Calculated properties

PBE0-D3(BJ) run on gas-phase reaction W(NtBu)2Br2 → W(NtBu)2Br + Br finished: W-L bond length in the reactant (L = leaving ligand, bound through Br) = 2.430 Å, summed Wiberg-Mayer bond order to the departing ligand = 0.83, relaxed force constant of the bond that breaks = 222 N/m, Bader charge of the leaving ligand in the reactant = -0.52 e, D_e (frozen fragment geometries) = 422 kJ mol⁻¹
PBE0-D3(BJ) run on gas-phase reaction WF5Br → WF5 + Br finished: W-L bond length in the reactant (L = leaving ligand, bound through Br) = 2.411 Å, summed Wiberg-Mayer bond order to the departing ligand = 1.05, relaxed force constant of the bond that breaks = 241 N/m, Bader charge of the leaving ligand in the reactant = -0.38 e, D_e (frozen fragment geometries) = 378 kJ mol⁻¹
PBE0-D3(BJ) run on gas-phase reaction WOBr4 → WOBr3 + Br finished: W-L bond length in the reactant (L = leaving ligand, bound through Br) = 2.441 Å, summed Wiberg-Mayer bond order to the departing ligand = 0.91, relaxed force constant of the bond that breaks = 182 N/m, Bader charge of the leaving ligand in the reactant = -0.42 e, D_e (frozen fragment geometries) = 309 kJ mol⁻¹